aqueous Si-N scission with the HF/H3O⁺ pair as the etchant (Si(NH2)3-N(CH3)SiH3 cluster for SiCN), 3 further explicit waters, etchant at 1 mol/L, its parts already together, associative path by ωB97M-V/SMD//B3LYP-D4 (remark: this method missed its lab check) -> Gibbs energy of the first intermediate relative to the separated reactants (adduct, 25 °C) -51.9 kJ/mol, Gibbs energy of the second transition state relative to the separated reactants (2 H transfers, 25 °C) -49.7 kJ/mol, Gibbs energy of the third intermediate relative to the separated reactants (adduct, 25 °C) -94.7 kJ/mol
the aqueous cleavage of the In-P bond of In(OH)2(H2O)-PH2 (a cluster model of InP) by HBr, 3 further explicit waters, etchant at 1 mol/L, its parts already together, a path on which the metal first binds the new group by PBE0-D3(BJ)/SMD//B3LYP-D4 (remark: this method missed its lab check; includes the metal's uptake of water; the metal may hold too few waters) -> Gibbs energy of the first intermediate relative to the separated reactants (with the bond whole and a new group other than water on the metal, 25 °C) -71.9 kJ/mol, Gibbs energy of the second transition state relative to the separated reactants (3 H transfers, 25 °C) 4.7 kJ/mol, Gibbs energy of the second intermediate relative to the separated reactants (with the bond whole and a new group other than water on the metal, 25 °C) -30.5 kJ/mol
breaking of the Si-Ge bond in a cluster model of SiGe, SiF3-Ge(SiH3)3, on reaction with HF2⁻ in the aqueous phase, 3 further explicit waters, etchant at 1 mol/L, associative path by r2SCAN-D4/SMD//B3LYP-D4 (remark: this method missed its lab check) -> Gibbs energy of the first intermediate relative to the separated reactants (adduct, 25 °C) -19.2 kJ/mol, Gibbs energy of the second transition state relative to the separated reactants (Si-F forms and H transfer, 25 °C) -5.5 kJ/mol, Gibbs energy of the second intermediate relative to the separated reactants (adduct, 25 °C) -29.4 kJ/mol, Gibbs energy of the third transition state relative to the separated reactants (Si-Ge breaks, 25 °C) -15.7 kJ/mol, Gibbs energy of the third intermediate relative to the separated reactants (with the bond broken and a new group on the center, 25 °C) -37.4 kJ/mol, Gibbs energy of the fourth transition state relative to the separated reactants (H transfer, 25 °C) -39.9 kJ/mol
aqueous Ge-O scission with the HF/H3O⁺ pair as the etchant (Ge(OH)-OGeOH cluster for GeO), 3 further explicit waters, etchant at 1 mol/L, its parts already together, associative path by r2SCAN-D4/SMD//B3LYP-D4 (remark: this method missed its lab check) -> Gibbs energy of the first intermediate relative to the separated reactants (adduct, 25 °C) -28.5 kJ/mol, Gibbs energy of the second transition state relative to the separated reactants (Ge-F forms, Ge-O breaks and H transfer, 25 °C) 0.2 kJ/mol, Gibbs energy of the second intermediate relative to the separated reactants (adduct, 25 °C) -36.9 kJ/mol, Gibbs energy of the third intermediate relative to the separated reactants (adduct, 25 °C) -44.0 kJ/mol, Gibbs energy of the fourth transition state relative to the separated reactants (Ge-O forms and Ge-O breaks, 25 °C) -26.8 kJ/mol, Gibbs energy of the product complex relative to the separated reactants (25 °C) -42.5 kJ/mol
aqueous OH⁻ etching of the Si–Si bond in SiF3-SiH2PH2, a cluster model of P-doped Si, 3 further explicit waters, etchant at 1 mol/L, associative path by LC-ωPBE-D3(BJ)/SMD//B3LYP-D4 (remark: this method missed its lab check) -> Gibbs energy of the first intermediate relative to the separated reactants (adduct, 25 °C) -66.1 kJ/mol, Gibbs energy of the second transition state relative to the separated reactants (Si-Si breaks, 25 °C) 19.4 kJ/mol, Gibbs energy of the second intermediate relative to the separated reactants (with the bond broken and a new group on the center, 25 °C) 6.8 kJ/mol, Gibbs energy of the product complex relative to the separated reactants (25 °C) -168.2 kJ/mol
the aqueous cleavage of the Ge-O bond of Ge(OH)2F-OSiH3 (a cluster model of SiGe's oxide) by H3PO4, 3 further explicit waters, etchant at 1 mol/L, associative path by LC-ωPBE-D3(BJ)/SMD//B3LYP-D4 (remark: this method missed its lab check) -> Gibbs energy of the first intermediate relative to the separated reactants (adduct, 25 °C) -7.4 kJ/mol
HF2⁻-mediated scission of the Si–As bond in SiF3–AsH2 in water (Si:As cluster model), 3 further explicit waters, etchant at 1 mol/L, associative path by PBE0-D3(BJ)/SMD//B3LYP-D4 (remark: this method missed its lab check) -> Gibbs energy of the first intermediate relative to the separated reactants (adduct, 25 °C) -6.4 kJ/mol, Gibbs energy of the second transition state relative to the separated reactants (Si-F forms and H transfer, 25 °C) 18.1 kJ/mol, Gibbs energy of the second intermediate relative to the separated reactants (adduct, 25 °C) 0.9 kJ/mol, Gibbs energy of the third transition state relative to the separated reactants (Si-As breaks and 2 H transfers, 25 °C) 6.2 kJ/mol, Gibbs energy of the product complex relative to the separated reactants (25 °C) -97.2 kJ/mol
Ge–Si bond oxidation in Ge(SiH3)2(OH)-SiH3 (SiGe cluster model) by aqueous H2O2, 3 further explicit waters, etchant at 1 mol/L, multistep oxidation by PBE0-D3(BJ)/SMD//B3LYP-D4 (remark: this method missed its lab check) -> Gibbs energy of the first intermediate relative to the separated reactants (with the bond whole, 25 °C) 73.7 kJ/mol, Gibbs energy of the second intermediate relative to the separated reactants (with the bond whole, 25 °C) 53.9 kJ/mol, Gibbs energy of the third intermediate relative to the separated reactants (with the bond broken and nothing in its place, 25 °C) 53.9 kJ/mol, Gibbs energy of the fourth transition state relative to the separated reactants (Ge-O forms and O-O breaks, 25 °C) 81.5 kJ/mol, Gibbs energy of the product complex relative to the separated reactants (25 °C) -407.2 kJ/mol
Si–O bond rupture in SiF3-OH on reaction with H3PO4 in aqueous medium, 3 further explicit waters, etchant at 1 mol/L, associative path by PBE0-D3(BJ)/SMD//B3LYP-D4 (remark: this method missed its lab check) -> Gibbs energy of the first intermediate relative to the separated reactants (adduct, 25 °C) 11.8 kJ/mol, Gibbs energy of the second transition state relative to the separated reactants (H transfer, 25 °C) 20.6 kJ/mol, Gibbs energy of the second intermediate relative to the separated reactants (adduct, 25 °C) 20.4 kJ/mol, Gibbs energy of the product complex relative to the separated reactants (25 °C) 40.7 kJ/mol